chalcopyrite MgSnP2, wavelength: 470, thickness: 500, diameter: 20, bias: 1.2, gap: HSE06, bands: semilocal, shift: -0.47 by a photodiode's simulation (drift-diffusion from r2SCAN and HSE06, with an input set by hand) (remark: with an input set by hand) => photodiode bandwidth 46.79 GHz, quantum efficiency at 470 nm 100 %, bandwidth-efficiency product 46.79 GHz, saturation current density 7826.2 A/cm²